Calculated properties

We ran HSE06 on r2SCAN geometries on interstitial Cu at the threading edge (a-type) dislocation in ZnO [P63mc] (Burgers vector 1/3⟨11-20⟩, line along [0001], glide plane (1-100), core structure: 8 ring, one defect per 10.4 Å of line) (remark: not checked against measurements) and found that its lowest-formation-energy charge state in the dislocation core, E<sub>F</sub> at midgap is 1 e and its most stable charge state in the bulk with the Fermi level at mid-gap is 1 e.
We ran HSE06 on r2SCAN geometries on sodium interstitial at the extrinsic Frank partial in Si [Fd-3m] (Burgers vector 1/3⟨111⟩, line along ⟨110⟩, fault plane (111), core structure: 5/7 ring, with every atom fourfold, one defect per 15.4 Å of line) (remark: not checked against measurements) and found that its lowest-formation-energy charge state in the dislocation core, E<sub>F</sub> at midgap is 1 e and its most stable charge state in the bulk with the Fermi level at mid-gap is 1 e.